Computed values

ZnPtK2O (space group I4mm) by r2SCAN → calculated band gap Eg 0.5 eV